DFT results

ordered Mg0.5Zn0.5O (100) (P-4m2, #115), t_film = 14.6 Å / r2SCAN / IP 5.75 eV